DFT results

Ag2MgSiTe4 (space group I-42m, tetragonal) by r²SCAN+rVV10 => elastic constant (C11) 58.4 GPa, elastic constant (C12) 41.6 GPa, elastic constant (C13) 40.0 GPa, elastic constant (C33) 56.9 GPa, elastic constant (C44) 17.9 GPa, elastic constant (C66) 18.9 GPa
monoclinic CrSb(SeO$_3$)$_4$ (space group P2$_1$/c) by r²SCAN+U => elastic constant (C44) 51.4 GPa, elastic constant (C55) 51.1 GPa, elastic constant (C66) 49.1 GPa, elastic constant (C15) 0.1 GPa, elastic constant (C25) -2.8 GPa, elastic constant (C35) 2.0 GPa